{"compound": "Pt", "space_group": "Fm-3m", "system": "cleavage fracture on a (111) plane decorated with Si_Pt substitutional defects, 3.72 Si per nm² or 1 per 4 primitive cells of the plane, neutral cell, cut between atomic planes 2.27 Å apart", "method": "PBEsol on rescaled r²SCAN geometries", "remark": "the same calculation in r2SCAN missed its lab check", "change in relaxed cleavage energy per silicon atom (energy of segregation from the crystal to the cleaved surface, negative means embrittlement) [eV]": -0.73, "relative change in relaxed work of separation with respect to the pure crystal [%]": -11.9}